Simulation summary

Crystal; Space group; Functional; Energy of formation [eV/atom]
LaLuScCu3; I4/mmm; hybrid DFT (HSE06); -0.21